formula & symmetry & case & theory & calculated Eg [eV] & experiment \\
\hline
cubic Cs2TeI6 (cesium tellurium iodide) & Fm-3m & - & r²SCAN0 & 2.64 & optical gap 1.59 eV (approximate, UV-visible diffuse reflectance) \\
orthorhombic La2ZrS5 & Pnma & using the r²SCAN-relaxed structure & G0W0 from r²SCAN, plus r²SCAN's shift by spin-orbit coupling & 2.25 & - \\